- VY3O6 (space group Ibca, no. 73): r2SCAN (remark: with a line 90% as strong at 364 cm⁻¹) wavenumber of the most intense infrared absorption band 300 cm^-1
- Na3CrF6 (space group P21/c): r2SCAN+U wavenumber of the most intense infrared absorption band 516 cm^-1, IR intensity of the strongest mode 410 km/mol per formula unit, volume-normalised total infrared band strength 16.55 km/mol per Å³, fraction of the total IR intensity in the strongest line 20 %, maximum zone-center phonon frequency without the nonanalytic correction 560 cm^-1
- VZrO4 (space group P2/c, no. 13): r2SCAN (remark: with a line 94% as strong at 402 cm⁻¹) wavenumber of the most intense infrared absorption band 609 cm^-1
- MoCu2O5 (space group C2/m, no. 12): r2SCAN+U (remark: with a line 91% as strong at 769 cm⁻¹) wavenumber of the most intense infrared absorption band 884 cm^-1